{"compound": "Mg2Ag7Sn2", "space_group": "C2/m", "method": "r2SCAN", "volume per atom [Å^3/atom]": 19.6}
{"compound": "K2Sb4O11", "space_group": "C2/m", "method": "r2SCAN", "average atomic basin volume of potassium from Bader analysis [Å3]": 22.1, "average atomic basin volume of antimony from Bader analysis [Å3]": 9.1, "average atomic basin volume of oxygen from Bader analysis [Å3]": 15.7}